First-principles data

CH2CH* → CH2C* + H* on Rh(111)
functional: optB88-vdW//rev-vdW-DF2
remark: not checked against measurements
energy change of the surface reaction, each species adsorbed on its own: -0.44 eV

pristine Mo(110), reaction SiH2(NEt2)2 → SiH(NEt2)2* + H* (SiH2(NEt2)2 = bis(diethylamino)silane) at a full inhibitor layer of aniline (bound by aniline → C6H6N* + ½ H2; 2.6 per nm²), 1.54 nm² cell
functional: optB88-vdW//r2SCAN+rVV10
remark: not checked against measurements; a product has no bond to the surface, and might desorb
energy change of reaction from isolated reactants to adsorbed products: 0.51 eV